amorphous multicomponent oxide with In, Ga and Zn cations in a mole ratio of 3:1:1, O atom (neighbours In at 1.99 Å (which has 4 O), In at 2.12 Å (5 O), In at 2.13 Å (6 O)), undefected host, quenched structure no. 6, broadening width 1 eV, energies corrected to reproduce the experimental peak in ZnO by LAK with a full core hole on r2SCAN geometries (remark: such values missed their lab check; a learned potential made the glass) -> O K-edge absorption onset at a cross section of 0.25 Mb 531.11 eV, centre of gravity of the oxygen K-edge X-ray absorption spectrum over 528–548 eV 538.33 eV, photon energy of the 1st of 3 absorption maxima at the oxygen K edge 533.8 eV, energy position of oxygen K-edge XANES peak 2 of 3 537.8 eV, O K-edge XANES peak position (peak 3 of 3) 545.4 eV
amorphous gallium-zinc oxide (2:1 Ga:Zn), O atom (neighbours Ga at 1.84 Å (which has 4 O), Ga at 1.86 Å (5 O), Ga at 1.96 Å (5 O)), undefected host, quenched structure no. 8, broadening width 1 eV, energies corrected to reproduce the experimental peak in ZnO by LAK with a full core hole on r2SCAN geometries (remark: such values missed their lab check; a learned potential made the glass) -> O K-edge absorption onset at a cross section of 0.25 Mb 533.10 eV, centre of gravity of the oxygen K-edge X-ray absorption spectrum over 528–548 eV 539.04 eV, photon energy of the 1st of 3 absorption maxima at the oxygen K edge 534.9 eV, energy position of oxygen K-edge XANES peak 2 of 3 538.9 eV, O K-edge XANES peak position (peak 3 of 3) 544.0 eV
amorphous In-Zn oxide (In:Zn = 1:5), O atom (neighbours Zn at 1.89 Å (which has 4 O), Zn at 1.97 Å (4 O), Zn at 1.98 Å (4 O), Zn at 2.05 Å (4 O)), defect-free, quenched sample 5, 1 eV broadening, energy scale calibrated to ZnO's measured peak by LAK with a full core hole on r2SCAN geometries (remark: such values missed their lab check; a learned potential made the glass) -> O K-edge absorption onset at a cross section of 0.25 Mb 532.14 eV, centre of gravity of the oxygen K-edge X-ray absorption spectrum over 528–548 eV 538.50 eV, photon energy of the 1st of 2 absorption maxima at the oxygen K edge 534.6 eV, energy position of oxygen K-edge XANES peak 2 of 2 542.3 eV
amorphous indium-gallium oxide (1:5 In:Ga), O atom (neighbours Ga at 1.85 Å (which has 4 O), Ga at 1.93 Å (5 O), Ga at 1.96 Å (5 O)), undefected host, quenched structure no. 1, broadening width 1 eV, energies corrected to reproduce the experimental peak in ZnO by r2SCAN with a full core hole (remark: such values missed their lab check; a learned potential made the glass) -> O K-edge absorption onset at a cross section of 0.25 Mb 532.66 eV, centre of gravity of the oxygen K-edge X-ray absorption spectrum over 528–548 eV 539.12 eV, photon energy of the 1st of 3 absorption maxima at the oxygen K edge 534.2 eV, energy position of oxygen K-edge XANES peak 2 of 3 541.6 eV, O K-edge XANES peak position (peak 3 of 3) 544.4 eV
amorphous indium-gallium oxide (1:2 In:Ga), O atom (neighbours Ga at 1.80 Å (which has 4 O), Ga at 1.92 Å (4 O), In at 2.22 Å (6 O); 3.12 Å from the defect) at an O vacancy (charge 0; the missing O was bonded to 3 Ga; nearest metals Ga at 1.5 Å, Ga at 1.6 Å, Ga at 2.6 Å, In at 3.1 Å and Ga at 3.4 Å), 1 eV smearing, energy calibration from the experimental ZnO peak position by r2SCAN with a full core hole (remark: such values missed their lab check; a learned potential made the glass) -> O K-edge absorption onset at a cross section of 0.25 Mb 532.42 eV, centre of gravity of the oxygen K-edge X-ray absorption spectrum over 528–548 eV 538.71 eV, photon energy of the 1st of 4 absorption maxima at the oxygen K edge 534.1 eV, energy position of oxygen K-edge XANES peak 2 of 4 536.2 eV, O K-edge XANES peak position (peak 3 of 4) 538.1 eV, O K-edge NEXAFS peak position (4th of 4) 547.1 eV
amorphous Ga-Zn oxide (Ga:Zn = 1:2), O atom (neighbours Zn at 1.91 Å (which has 4 O), Zn at 1.96 Å (5 O), Zn at 1.99 Å (5 O), Zn at 2.00 Å (5 O)), defect-free, quenched sample 3, 1 eV broadening, energy scale calibrated to ZnO's measured peak by LAK with a full core hole on r2SCAN geometries (remark: such values missed their lab check; a learned potential made the glass) -> O K-edge absorption onset at a cross section of 0.25 Mb 532.16 eV, centre of gravity of the oxygen K-edge X-ray absorption spectrum over 528–548 eV 538.91 eV, photon energy of the 1st of 3 absorption maxima at the oxygen K edge 535.0 eV, energy position of oxygen K-edge XANES peak 2 of 3 544.3 eV, O K-edge XANES peak position (peak 3 of 3) 546.7 eV
amorphous indium-zinc oxide (2:1 In:Zn), O atom (neighbours Zn at 1.98 Å (which has 4 O), In at 2.11 Å (5 O), In at 2.16 Å (5 O), In at 2.22 Å (5 O)), undefected host, quenched structure no. 4, broadening width 1 eV, energies corrected to reproduce the experimental peak in ZnO by LAK with a full core hole on r2SCAN geometries (remark: such values missed their lab check; a learned potential made the glass) -> O K-edge absorption onset at a cross section of 0.25 Mb 531.95 eV, centre of gravity of the oxygen K-edge X-ray absorption spectrum over 528–548 eV 538.20 eV, photon energy of the 1st of 2 absorption maxima at the oxygen K edge 533.4 eV, energy position of oxygen K-edge XANES peak 2 of 2 538.4 eV
amorphous gallium-zinc oxide (1:1 Ga:Zn), O atom (neighbours Ga at 1.83 Å (which has 5 O), Ga at 1.90 Å (5 O), Zn at 2.18 Å (6 O)), undefected host, quenched structure no. 4, broadening width 1 eV, energies corrected to reproduce the experimental peak in ZnO by r2SCAN with a full core hole (remark: such values missed their lab check; a learned potential made the glass) -> O K-edge absorption onset at a cross section of 0.25 Mb 532.31 eV, centre of gravity of the oxygen K-edge X-ray absorption spectrum over 528–548 eV 538.60 eV, photon energy of the 1st of 2 absorption maxima at the oxygen K edge 534.4 eV, energy position of oxygen K-edge XANES peak 2 of 2 541.1 eV
InGaZnO4 (amorphous, low density, 5.24 g/cm³), O atom (neighbours Zn at 1.89 Å (which has 3 O), In at 2.11 Å (5 O), In at 2.17 Å (5 O); 2.7 Å from the defect) at an O vacancy (charge 0; the missing O was bonded to 2 Ga and 1 Zn; nearest metals Ga at 1.4 Å, Ga at 1.6 Å, Zn at 2.2 Å, Ga at 3.3 Å and In at 3.3 Å), 1 eV smearing, energy calibration from the experimental ZnO peak position by r2SCAN with a full core hole (remark: such values missed their lab check; a learned potential made the glass) -> O K-edge absorption onset at a cross section of 0.25 Mb 531.45 eV, centre of gravity of the oxygen K-edge X-ray absorption spectrum over 528–548 eV 538.19 eV, photon energy of the 1st of 2 absorption maxima at the oxygen K edge 533.0 eV, energy position of oxygen K-edge XANES peak 2 of 2 536.7 eV
amorphous multicomponent oxide with In, Ga and Zn cations in a mole ratio of 1:4:1, O atom (neighbours Ga at 1.83 Å (which has 4 O), Ga at 1.89 Å (4 O), Ga at 1.92 Å (4 O); 2.22 Å from the defect) at an O vacancy (charge +2; the missing O was bonded to 3 Ga; nearest metals Ga at 2.0 Å, Ga at 2.1 Å, Ga at 2.2 Å, Ga at 2.9 Å and Ga at 3.5 Å), 1 eV smearing, energy calibration from the experimental ZnO peak position by LAK with a full core hole on r2SCAN geometries (remark: such values missed their lab check; a learned potential made the glass; includes a lasting rearrangement of the glass) -> O K-edge absorption onset at a cross section of 0.25 Mb 532.69 eV, centre of gravity of the oxygen K-edge X-ray absorption spectrum over 528–548 eV 538.99 eV, photon energy of the 1st of 3 absorption maxima at the oxygen K edge 534.2 eV, energy position of oxygen K-edge XANES peak 2 of 3 540.4 eV, O K-edge XANES peak position (peak 3 of 3) 543.8 eV
amorphous multicomponent oxide with In, Ga and Zn cations in a mole ratio of 3:2:1, O atom (neighbours In at 2.06 Å (which has 6 O), In at 2.12 Å (5 O), In at 2.13 Å (6 O), In at 2.18 Å (6 O)), undefected host, quenched structure no. 1, broadening width 1 eV, energies corrected to reproduce the experimental peak in ZnO by LAK with a full core hole on r2SCAN geometries (remark: such values missed their lab check; a learned potential made the glass) -> O K-edge absorption onset at a cross section of 0.25 Mb 531.87 eV, centre of gravity of the oxygen K-edge X-ray absorption spectrum over 528–548 eV 538.70 eV, photon energy of the 1st of 2 absorption maxima at the oxygen K edge 537.3 eV, energy position of oxygen K-edge XANES peak 2 of 2 540.0 eV
amorphous Ga-Zn oxide (Ga:Zn = 5:1), O atom (of a hydroxyl; neighbours Zn at 1.98 Å (which has 5 O), Ga at 2.11 Å (5 O), Ga at 2.18 Å (5 O); H at 0.969 Å; 0.97 Å from the defect) at interstitial H (charge +1; as a hydroxyl; nearest metals Ga at 2.4 Å, Zn at 2.4 Å, Ga at 2.6 Å, Ga at 3.1 Å and Ga at 3.2 Å), 1 eV broadening, energy scale calibrated to ZnO's measured peak by r2SCAN with a full core hole (remark: such values missed their lab check; a learned potential made the glass) -> O K-edge absorption onset at a cross section of 0.25 Mb 533.83 eV, centre of gravity of the oxygen K-edge X-ray absorption spectrum over 528–548 eV 539.59 eV, photon energy of the 1st of 2 absorption maxima at the oxygen K edge 535.6 eV, energy position of oxygen K-edge XANES peak 2 of 2 542.5 eV
amorphous multicomponent oxide with In, Ga and Zn cations in a mole ratio of 4:1:1, O atom (neighbours Ga at 1.80 Å (which has 4 O), Ga at 1.91 Å (5 O), In at 2.08 Å (5 O)), undefected host, quenched structure no. 6, broadening width 1 eV, energies corrected to reproduce the experimental peak in ZnO by r2SCAN with a full core hole (remark: such values missed their lab check; a learned potential made the glass) -> O K-edge absorption onset at a cross section of 0.25 Mb 532.33 eV, centre of gravity of the oxygen K-edge X-ray absorption spectrum over 528–548 eV 538.97 eV, photon energy of the 1st of 3 absorption maxima at the oxygen K edge 534.5 eV, energy position of oxygen K-edge XANES peak 2 of 3 537.6 eV, O K-edge XANES peak position (peak 3 of 3) 539.5 eV
amorphous indium-gallium oxide (1:1 In:Ga), O atom (neighbours Ga at 1.83 Å (which has 4 O), Ga at 1.86 Å (5 O), In at 2.16 Å (6 O)), undefected host, quenched structure no. 6, broadening width 1 eV, energies corrected to reproduce the experimental peak in ZnO by r2SCAN with half a core hole (remark: such values missed their lab check; a learned potential made the glass) -> O K-edge absorption onset at a cross section of 0.25 Mb 532.86 eV, centre of gravity of the oxygen K-edge X-ray absorption spectrum over 528–548 eV 538.99 eV, photon energy of the 1st of 2 absorption maxima at the oxygen K edge 534.9 eV, energy position of oxygen K-edge XANES peak 2 of 2 536.7 eV
amorphous multicomponent oxide with In, Ga and Zn cations in a mole ratio of 1:3:6, O atom (neighbours Ga at 1.84 Å (which has 4 O), Zn at 1.93 Å (4 O), In at 2.21 Å (6 O); 3.0 Å from the defect) at an O vacancy (charge +2; the missing O was bonded to 1 Ga and 3 Zn; nearest metals Zn at 2.0 Å, Zn at 2.0 Å, Ga at 2.2 Å, Zn at 2.8 Å and Ga at 3.0 Å), 1 eV smearing, energy calibration from the experimental ZnO peak position by LAK with a full core hole on r2SCAN geometries (remark: such values missed their lab check; a learned potential made the glass; includes a lasting rearrangement of the glass) -> O K-edge absorption onset at a cross section of 0.25 Mb 531.61 eV, centre of gravity of the oxygen K-edge X-ray absorption spectrum over 528–548 eV 538.55 eV, photon energy of the 1st of 3 absorption maxima at the oxygen K edge 533.2 eV, energy position of oxygen K-edge XANES peak 2 of 3 537.2 eV, O K-edge XANES peak position (peak 3 of 3) 544.7 eV
amorphous gallium-zinc oxide (1:5 Ga:Zn), O atom (neighbours Zn at 1.94 Å (which has 4 O), Zn at 1.97 Å (4 O), Zn at 2.03 Å (4 O), Zn at 2.07 Å (5 O)), undefected host, quenched structure no. 4, broadening width 1 eV, energies corrected to reproduce the experimental peak in ZnO by r2SCAN with a full core hole (remark: such values missed their lab check; a learned potential made the glass) -> O K-edge absorption onset at a cross section of 0.25 Mb 532.03 eV, centre of gravity of the oxygen K-edge X-ray absorption spectrum over 528–548 eV 538.46 eV, photon energy of the 1st of 3 absorption maxima at the oxygen K edge 535.3 eV, energy position of oxygen K-edge XANES peak 2 of 3 537.7 eV, O K-edge XANES peak position (peak 3 of 3) 542.8 eV
amorphous indium-gallium oxide (2:1 In:Ga), O atom (of a hydroxyl; neighbours In at 2.15 Å (which has 5 O), In at 2.20 Å (6 O), In at 2.25 Å (6 O); H at 0.986 Å; 0.99 Å from the defect) at interstitial H (charge +1; as a hydroxyl; nearest metals In at 2.5 Å, In at 2.7 Å, Ga at 2.7 Å, In at 2.7 Å and In at 2.9 Å), 1 eV smearing, energy calibration from the experimental ZnO peak position by r2SCAN with a full core hole (remark: such values missed their lab check; a learned potential made the glass) -> O K-edge absorption onset at a cross section of 0.25 Mb 533.80 eV, centre of gravity of the oxygen K-edge X-ray absorption spectrum over 528–548 eV 539.42 eV, photon energy of the 1st of 4 absorption maxima at the oxygen K edge 535.0 eV, energy position of oxygen K-edge XANES peak 2 of 4 537.5 eV, O K-edge XANES peak position (peak 3 of 4) 539.8 eV, O K-edge NEXAFS peak position (4th of 4) 541.5 eV
amorphous form of In2O3, O atom (neighbours In at 2.06 Å (which has 5 O), In at 2.12 Å (6 O), In at 2.15 Å (6 O); 3.86 Å from the defect) at an O vacancy (charge +2; the missing O was bonded to 4 In; nearest metals In at 2.1 Å, In at 2.1 Å, In at 2.6 Å, In at 3.0 Å and In at 3.5 Å), 1 eV smearing, energy calibration from the experimental ZnO peak position by LAK with a full core hole on r2SCAN geometries (remark: such values missed their lab check; a learned potential made the glass) -> O K-edge absorption onset at a cross section of 0.25 Mb 531.13 eV, centre of gravity of the oxygen K-edge X-ray absorption spectrum over 528–548 eV 538.30 eV, photon energy of the 1st of 3 absorption maxima at the oxygen K edge 533.1 eV, energy position of oxygen K-edge XANES peak 2 of 3 535.3 eV, O K-edge XANES peak position (peak 3 of 3) 538.3 eV
amorphous multicomponent oxide with In, Ga and Zn cations in a mole ratio of 2:1:3, O atom (neighbours Ga at 1.84 Å (which has 4 O), Zn at 2.00 Å (4 O), In at 2.14 Å (6 O), In at 2.36 Å (6 O)), undefected host, quenched structure no. 5, broadening width 1 eV, energies corrected to reproduce the experimental peak in ZnO by r2SCAN with half a core hole (remark: such values missed their lab check; a learned potential made the glass) -> O K-edge absorption onset at a cross section of 0.25 Mb 532.19 eV, centre of gravity of the oxygen K-edge X-ray absorption spectrum over 528–548 eV 538.70 eV, photon energy of the 1st of 3 absorption maxima at the oxygen K edge 534.2 eV, energy position of oxygen K-edge XANES peak 2 of 3 537.6 eV, O K-edge XANES peak position (peak 3 of 3) 540.8 eV
amorphous multicomponent oxide with In, Ga and Zn cations in a mole ratio of 4:2:3, O atom (of a hydroxyl; neighbours Zn at 1.98 Å (which has 4 O), In at 2.17 Å (5 O), In at 2.58 Å (5 O); H at 0.982 Å; 0.98 Å from the defect) at interstitial H (charge +1; as a hydroxyl; nearest metals Zn at 2.5 Å, In at 2.6 Å, In at 2.9 Å, In at 3.1 Å and Ga at 3.2 Å), 1 eV smearing, energy calibration from the experimental ZnO peak position by r2SCAN with a full core hole (remark: such values missed their lab check; a learned potential made the glass) -> O K-edge absorption onset at a cross section of 0.25 Mb 533.31 eV, centre of gravity of the oxygen K-edge X-ray absorption spectrum over 528–548 eV 539.18 eV, photon energy of the 1st of 2 absorption maxima at the oxygen K edge 534.9 eV, energy position of oxygen K-edge XANES peak 2 of 2 537.9 eV
amorphous multicomponent oxide with In, Ga and Zn cations in a mole ratio of 1:1:2, O atom (neighbours Ga at 1.84 Å (which has 4 O), Ga at 1.88 Å (4 O), Zn at 1.95 Å (4 O)), undefected host, quenched structure no. 7, broadening width 1 eV, energies corrected to reproduce the experimental peak in ZnO by LAK with a full core hole on r2SCAN geometries (remark: such values missed their lab check; a learned potential made the glass) -> O K-edge absorption onset at a cross section of 0.25 Mb 532.43 eV, centre of gravity of the oxygen K-edge X-ray absorption spectrum over 528–548 eV 538.70 eV, photon energy of the 1st of 2 absorption maxima at the oxygen K edge 534.6 eV, energy position of oxygen K-edge XANES peak 2 of 2 540.8 eV
amorphous indium-zinc oxide (5:1 In:Zn), O atom (neighbours In at 2.10 Å (which has 6 O), In at 2.15 Å (5 O), In at 2.29 Å (5 O), In at 2.42 Å (6 O)), undefected host, quenched structure no. 5, broadening width 1 eV, energies corrected to reproduce the experimental peak in ZnO by r2SCAN with half a core hole (remark: such values missed their lab check; a learned potential made the glass) -> O K-edge absorption onset at a cross section of 0.25 Mb 531.17 eV, centre of gravity of the oxygen K-edge X-ray absorption spectrum over 528–548 eV 538.11 eV, photon energy of the 1st of 4 absorption maxima at the oxygen K edge 533.5 eV, energy position of oxygen K-edge XANES peak 2 of 4 539.4 eV, O K-edge XANES peak position (peak 3 of 4) 541.1 eV, O K-edge NEXAFS peak position (4th of 4) 546.2 eV
amorphous multicomponent oxide with In, Ga and Zn cations in a mole ratio of 3:1:2, O atom (of those within 4 Å) whose 1s level changes most at an O vacancy (charge +2) by r2SCAN with half a core hole (remark: such values missed their lab check; a learned potential made the glass; some sites aren't minima in HSE06; some sites include a lasting rearrangement of the glass) -> mean O K-edge absorption onset over the 3 sites bonded to 3 In (cross-section threshold 0.25 Mb, 1 eV broadening, calibrated to the measured ZnO peak) 530.51 eV, onset energy E_onset of the O K absorption edge at 0.25 Mb (average of the 3 sites with a first coordination shell of 1 In, 1 Ga and 1 Zn, 1 eV broadening, calibrated against the measured ZnO peak) 531.65 eV, O K-edge NEXAFS centroid position (528 to 548 eV, broadened by 1 eV, energy axis calibrated on the experimental ZnO peak, mean of 29 absorbing sites) 538.56 eV, lowest O K-edge XAS centroid among 29 sites (528–548 eV window, 1 eV broadening, aligned to the experimental peak of ZnO) 537.87 eV, normalized first moment of the O K-edge XAS over 528–548 eV (1 eV broadening, energy axis aligned to the experimental ZnO peak, highest of 29 sites) 539.29 eV, 1σ spread of the O K-edge absorption centroid over 29 sites 0.30 eV
amorphous form of Ga2O3, O atom (neighbours Ga at 1.87 Å (which has 5 O), Ga at 1.90 Å (4 O), Ga at 1.93 Å (5 O)), undefected host, quenched structure no. 8, broadening width 1 eV, energies corrected to reproduce the experimental peak in ZnO by LAK with a full core hole on r2SCAN geometries (remark: such values missed their lab check; a learned potential made the glass) -> O K-edge absorption onset at a cross section of 0.25 Mb 532.65 eV, centre of gravity of the oxygen K-edge X-ray absorption spectrum over 528–548 eV 538.88 eV, photon energy of the 1st of 3 absorption maxima at the oxygen K edge 534.5 eV, energy position of oxygen K-edge XANES peak 2 of 3 540.7 eV, O K-edge XANES peak position (peak 3 of 3) 542.9 eV